Simulation summary

C16H4Cl4N4 (#2), under biaxial strain of -0.5% in the (010) plane
functional: rVV10
effective mass of electrons: 3.67 m0